First-principles data

HSE06@PBE gives NaMg2BO3F2 (R32) (at 5 GPa) a theoretical smallest direct gap of 6.436 eV.